Calculated properties

Formula, Symmetry, System, Functional, Remark, Result
titanium, Fm-3m, "neutral interstitial nitrogen atom (N_i), 27-atom host supercell, chemical potentials taken from the elemental phases", PET-OMat-S (machine-learned potential), -, defect formation enthalpy ΔHf -3.9 eV
ZrCo2, Fd-3m, "neutral Co-on-Zr antisite, 24-atom cell", r2SCAN, -, density of states within about 0.4 eV of the Fermi energy 0.944 states/eV per atom; DOS spin polarization near EF -32.72 %; total spin moment ms of the cell 19.16 μB; largest atomic spin magnetic moment 1.750 μB
RuRh5, C2/m, "(100) surface, 5.7 Å film", PBE, -, density of states within about 0.2 eV of the Fermi energy 1.354 states/eV per atom
Fe2Mg2Cl2I5Br, -, two-dimensional crystal, r2SCAN, -, mean nearest-neighbor separation 2.674 Å; distance between the outermost atomic planes 3.427 Å; lattice parameter a 7.846 Å; length of lattice vector b 13.77 Å; mean Br–neighbor distance (3 nearest neighbors) 2.682 Å; mean I–neighbor distance (3 nearest neighbors) 2.857 Å
rock salt sodium hydride, -, "(110)-oriented surface, 11.9 Å thick layer", LDA, -, surface formation energy 0.6 J m⁻²
SnLa3, Pm-3m, "(111)-oriented surface, 11.7 Å thick layer", LDA (VWN), doubtful: it includes the strain energy of another functional's geometry, surface formation energy 0.9 J m⁻²
Sn6Ge3Pb2Si, C2, -, PBE, -, density of states within about 0.4 eV of the Fermi energy 0.149 states/eV per atom; enthalpy of mixing ΔH_mix from the P-4m2 end members Sn2GeSi and Sn2GePb 7.645 meV/atom
PdRb2C2, P-3m1, "(11-20)-oriented surface, 8.0 Å thick layer", r2SCAN, -, electron affinity (EA) 1.6 eV
Sn2Ge2TeS5, P21, -, rVV10, -, average S nearest-neighbor distance 2.266 Å; average Te nearest-neighbor distance 2.588 Å
rock salt hafnium carbide, Fm-3m, "(110)-oriented surface, 8.1 Å thick layer", PBE, doubtful, density of states at the Fermi energy 0.406 states/eV per atom
NiCo2Si6, Immm, "(100)-oriented surface, 7.5 Å thick layer", PET-OMAD-S (machine-learned potential), -, surface formation energy 1.8 J m⁻²
Pt2GeSi, P2_1/m, "(010)-oriented surface, 5.5 Å thick layer", PBEsol, -, vacuum work function 4.8 eV